Calculated properties

adsorbate-free Si(001)-(2x1), band of the rock of SiH2 bonded to C and Ge (mixed with the rock of CH3 bonded to Si; one mode per cell) at the reacting site after the step SiH3CH3(g) → SiH2CH3* + H* (at neighbouring atoms of two dimers in one row (bare Ge and bare Ge)), 2.4 nm² per periodic cell; rev-vdW-DF2 (remark: not checked against measurements; the product may have lower forms); IR intensity per cell with the field normal to the surface 0.0 km/mol
SiO2(101) (α-cristobalite, 4.9 single silanols/nm²), band of the torsion of OH bonded to Si (mixed with the bend of HfH bonded to five C, N and O; the lower in wavenumber of 2 such; one mode per cell) at the reacting site after the step O-Hf(C5H5)(NMe2)2* → O-HfH(C5H5)(NMe2)* + MeN=CH2 (earlier: HfCp(NMe2)3 binds at O-H and loses NMe2 as HNMe2), 1.6 nm² per periodic cell; DFT (PBEsol) (remark: not checked against measurements; the product may have lower forms; less sure, as it couples to atoms that were held; rough, from few k-points); in-plane IR intensity per cell (x + y) 99 km/mol
β-phase Si3N4 (0001) surface with areal densities of 6.0 NH2/nm² and 6.0 NH/nm², band of the scissor of NH2 bonded to Si (one mode per cell) at the reacting site after the step N-H* + SiMe3Cl → N-SiMe2Cl* + CH4, 1.5 nm² per periodic cell; DFT (PBEsol) (remark: not checked against measurements; the product may have lower forms; rough, from few k-points); in-plane IR intensity per cell (x + y) 15 km/mol
hydroxylated α-Al2O3(0001) (15.3 bridging OH/nm²), band of the O-H stretch of hydrogen-bonded OH bonded to two Al and Hf (2 modes per cell) at the reacting site after the step O-H* + HfCl4 → O-HfCl3* + HCl, 1.4 nm² per periodic cell; rev-vdW-DF2 (remark: not checked against measurements; the product may have lower forms); IR intensity per cell with the field normal to the surface 11 km/mol